Within CHGNet 0.3.0 (machine-learned potential), cadmium gallate spinel (at 4 GPa) is found to have an incompressibility of 169 GPa.
Within PET-OMat-S (machine-learned potential), W3Si2 in #127 is found to have an incompressibility of 233 GPa.
Within HSEsol, Al5Nb in #155 is found to have an incompressibility of 116 GPa.
Ga5NiTaTi in #123 (on the lattice of TiTaNiAl5) was studied in HSE06 hybrid DFT (remark: doubtful), where its incompressibility equals 128 GPa.
Sr4SO3 in #215 was studied in MACE-MPA-0 (machine-learned potential), where its incompressibility equals 46 GPa.
ZnCdSr2O2Te2 in #156 was studied in MACE-MPA-0 (machine-learned potential), where its incompressibility equals 38 GPa.
Within vdW-DF-cx, GaSc3 in #221 is found to have an incompressibility of 67 GPa.
Within MACE-MPA-0 (machine-learned potential), RuCoTa in #194 is found to have an incompressibility of 299 GPa.